First-principles data

monoclinic ordered Sr₀.₅Ca₀.₅Mg₂Sb₂ (space group P2/m) was studied in DFT-PBEsol, where its formation energy equals -0.74 eV per atom.
In experiments on GaAs (F-43m), the formation enthalpy is -17 kcal/mol (298 K). zinc-blende GaAs (space group F4̄3m) was studied in DFT-PBE, where its formation energy equals -0.35 eV per atom.